First-principles data

Compound, Symmetry, System, Theory, Summed spin population Σρ(Ca) [electrons], Summed spin population Σρ(Ga) [electrons], Summed spin population Σρ(O) [electrons]
β-Ga2O3, C2/m, "Ca on Ga's site next to a vacancy of Ga, charge -1, spin 1/2, on the Ga site with 4 O at a mean 1.84 Å and the Ga site with 6 O at a mean 2.00 Å, about C1 symmetry", PBEsol on HSE06 geometries, 0.00, 0.01, 0.99